First-principles data

crystal, symmetry, case, theory, remark, result
SnGe6Si9, "Pm, no. 6", "Pb at the Si position (site 1 of 9), substitution level 1/18", DFT (r2SCAN), -, lattice constant a 6.878 Å; lattice constant b 3.972 Å; lattice constant c 13.13 Å; mean distance from the doped site to its 4 nearest neighbours 2.605 Å; change in volume per atom 2.391 %
Cd2Zn2S3Se, R3m, -, r²SCAN+D4, -, formation energy -0.9 eV/atom
palladium diselenide (PdSe2), "P21/c, no. 14", "Pt at the Pd position, substitution level 1/12", r²SCAN+rVV10, doubtful: it includes the strain energy of another functional's geometry, substitution energy 0.0 eV
Nb8Ni, "I4/mmm, no. 139", -, hybrid DFT (HSE06), -, formation energy 0.0 eV/atom
SrHOBr, P63mc, -, WC, without LO-TO splitting, highest zone-center phonon frequency 3494 cm-1
Ca2Ru2O7, "I41/amd, no. 141", "Se at the Ru position, substitution level 1/8", r²SCAN+rVV10, -, substitution energy 1.4 eV
Ca2CdO3, -, "(001)-cut slab, ~10 Å thick ({110} of the parent cubic lattice), outermost Ca replaced by Sr", DFT-PBEsol, -, mean distance to the nearest neighbour 2.336 Å; height between the outermost atoms 8.431 Å; distance from a replaced site to the nearest atom of the rest of the film 2.374 Å
MgBe2Se3, "Cc, no. 9", "(010) slab, 17.3 Å thick film", hybrid DFT (HSE06), -, ionization energy 6.4 eV
SrLaPt2As2, "P-3m1, no. 164", "(11-20) slab, 4.3 Å thick film", PET-OMat-S (machine-learned potential), -, surface energy 0.8 J/m2
SnSb4Se7, "P-3m1, no. 164", -, hybrid DFT (HSE06), -, calculated widest gap near the Fermi level 0.303 eV; calculated gap between filled and empty levels 0.303 eV
HfCoNi3Ga3, I212121, -, DFT (r2SCAN), -, reflectance at 589 nm 45.57 %; refractive index at 589 nm 3.173; extinction coefficient at 589 nm 2.430; refractive index at 193 nm 1.702; extinction coefficient at 193 nm 2.333
Ba2CaAl2P4, "C2/m, no. 12", -, DFT (LDA), doubtful: it includes the strain energy of another functional's geometry, formation energy -1.1 eV/atom
FeCo2Pt, "P4mm, no. 99", -, DFT-PBEsol, -, formation energy 0.0 eV/atom
Ge7Si7C2, "P1, no. 1", "B at the C position (next to 4 Si), substitution level 1/4", hybrid DFT (HSE06), -, substitution energy -1.3 eV
Ta2W9Mo, "P-3m1, no. 164", -, EAM (force field), -, elastic constant C44 133.5 GPa; Poisson's ratio (Hill average) 0.293; longitudinal speed of sound in a polycrystal 5.079 km/s; transverse speed of sound in a polycrystal 2.749 km/s; elastic Debye temperature 361.4 K
Mg4Pd3Au, "R-3m, no. 166", "neutral Pd vacancy (site 2 of 2), 32-atom supercell", DFT-PBEsol, -, density of states within about 0.4 eV of the Fermi level 0.359 states/eV per atom
LaRhNiSnSb, "P4/nmm, no. 129", "(100) slab, 6.6 Å thick film", SG4, doubtful: it includes the strain energy of another functional's geometry, surface energy 1.3 J/m2
zinc-blende InP, F-43m, "Sb substituting for In, 1 in 16", B1WC, -, calculated gap between filled and empty levels 0.791 eV
CsTaP2O8, C2/m, -, DFT (r2SCAN), -, calculated band gap 3.9 eV
disodium acetylide (NaC), "Immm, no. 71", "(010) slab, 10.8 Å thick film", DFT (LDA), -, electron affinity 2.1 eV
In2Al4As3Sb3, "P1, no. 1", "Sn at the As position (next to 3 Al and 1 In), substitution level 1/6", mBEEF, doubtful: it includes the strain energy of another functional's geometry, substitution energy 1.7 eV
TiRh3, -, "(111) film, about 13 Å thick", rVV10, -, density of states within about 0.2 eV of the Fermi level 1.020 states/eV per atom
PtZn3, "Pmmn, no. 59", "Au at the Pt position, substitution level 1/8", DFT (r2SCAN), -, substitution energy 1.0 eV
RhSnTe, "P21/c, no. 14", "(001) slab, 12.0 Å thick film", HISS+SOC, doubtful: it includes the strain energy of another functional's geometry, surface energy 0.9 J/m2
BaSr2Cu, "R3m, no. 160", "neutral Cu vacancy, 28-atom supercell", DFT (r2SCAN), -, density of states within about 0.4 eV of the Fermi level 1.040 states/eV per atom
Ca3Al2P4, C2/c, "Pb substituting for Al, 1 in 8", DFT (LDA), -, net spin moment of the cell 0.928 μB; largest spin moment on one atom 0.160 μB
La2In, "Pnma, no. 62", "(010) slab, 5.5 Å thick film", hybrid DFT (HSE06), doubtful: it includes the strain energy of another functional's geometry, surface energy 0.7 J/m2
oxovanadium(V) phosphate (VPO5), "P4/nmm, no. 129", "freestanding sheet, layer count 2", HSE06+D3, -, cleavage energy 0.3 J/m2
NbCoGe, "Pnma, no. 62", "(001) slab, 3.5 Å thick film", DFT-PBEsol, -, surface energy 2.5 J/m2
silver potassium carbonate (KAgCO3), "Ibca, no. 73", -, DFT (r2SCAN), -, calculated widest gap near the Fermi level 2.679 eV; calculated gap between filled and empty levels 2.679 eV
Ba3Cr2S6, "R-3c, no. 167", "Sb at the S position, substitution level 1/24", DFT-PBEsol, not the ground state, substitution energy 2.9 eV
MgHf3Pd12, P4/mmm, "Co substituting for Pd (site 1 of 5), 1 in 24", DFT (r2SCAN), -, substitution energy 0.8 eV